{"compound": "Cu9CeMg2", "space_group": "No. 194", "method": "LDA", "N(E) within ~0.4 eV of EF [states/eV per atom]": 0.886}
{"compound": "In4TeSe2S", "space_group": "Cm", "method": "vdW-DF-cx", "remark": "doubtful: it includes the strain energy of another functional's geometry", "enthalpy of formation [eV per atom]": -0.38}